crystal, functional, remark, result
Ti on Se's site in free-standing monolayer InSe, hybrid DFT (HSE06), "the same atoms are lower as another defect; such sites, shapes and spins missed their lab check", "net spin polarization N_↑ − N_↓ in the +2 charge state 4 μ_B; distance from Ti to the nearest Se atom, charge state q = +2 2.69 Å; atomic charge of Ti by Bader partitioning, total charge +2 1.03 e; net spin polarization N_↑ − N_↓ in the +1 charge state 3 μ_B; distance from Ti to the nearest Se atom, charge state q = +1 2.70 Å; atomic charge of Ti by Bader partitioning, total charge +1 1.04 e"
an adatom of Li on free-standing monolayer 1T-HfS2, hybrid DFT (HSE06), "such sites, shapes and spins missed their lab check", "net spin polarization N_↑ − N_↓ in the +1 charge state 0.0 μ_B; distance from Li to the nearest S atom, charge state q = +1 2.42 Å; h_Li above the outer atomic plane (q = +1) 1.26 Å; atomic charge of Li by Bader partitioning, total charge +1 0.91 e"